First-principles data

Crystal & Symmetry & Method & Result \\
\hline
PdGeSi & I4mm & optB88-vdW & electronic DOS in a window of about ±0.2 eV centered on the Fermi energy 0.523 states/eV per atom; mean Fermi velocity ⟨v$_{F}$⟩ 7.745 10⁵ m/s \\
MgZnMo$_{2}$N$_{4}$ & P-3m1 & PET-OMat-S (machine-learned potential) & min. optical phonon freq. at Γ (imag. as negative) 57.86 1/cm \\
Ti$_{6}$Te$_{3}$Se & Amm2 & r²SCAN+D3(BJ) & volumetric mass density 5.962 g cm⁻³; average nearest-neighbor distance 2.713 Å; length of lattice vector a 4.887 Å; unit-cell edge length b 4.886 Å; lattice constant c 17.47 Å; mean nearest-neighbour (NN) distance of tellurium for a coordination number of 5 2.789 Å \\
Ga$_{2}$AlBAs$_{4}$ & I-42m & DFT (PBEsol) & min. optical phonon freq. at Γ (imag. as negative) 92.99 1/cm \\